DFT results

LDA run on Cs3IrH6 (space group Fm-3m) finished: calculated Eg (direct) = 2.737 eV
r2SCAN+SOC run on tetragonal RhPdBi4 (space group P4/mmm), (101)-oriented surface, 15.4 Å thick finished: calculated electronic band gap = 0.00 eV
HISS run on antiperovskite Sc3InN (space group Pm-3m), Pb dopant on an In site (PbIn), site fraction 1/7 finished: density of states N(E) averaged over approximately EF ± 0.4 eV = 0.414 states/eV per atom
HSE06+D3(BJ) run on trigonal Zr2TiSe3Te3 (space group P3m1), As dopant on a Se site (AsSe) (site 3 of 3), site fraction 1/12 finished: energy of substitution = 1.78 eV
HSE06 run on monoclinic ScAl3Ir2CoNi (space group Cm) finished: calculated electronic band gap = 0.00 eV
HSE06 run on Hg2Al3GaSe4Te4 (space group C2) finished: excess enthalpy over a mechanical mixture of C2 HgGa2Se2Te2 and C2 HgAl2Se2Te2 = 0.376 meV atom⁻¹
optB88-vdW run on monoclinic HfTaS3Se (space group Pm), freestanding sheet, 1 ML finished: calculated electronic band gap = 0.00 eV
PBEsol run on monoclinic InGa3AsSb3 (space group Cm), neutral Sb-site vacancy (VSb) (next to 5 Ga and 2 Sb), 32-atom cell, chemical potentials of the pure elements finished: formation enthalpy = 0.74 eV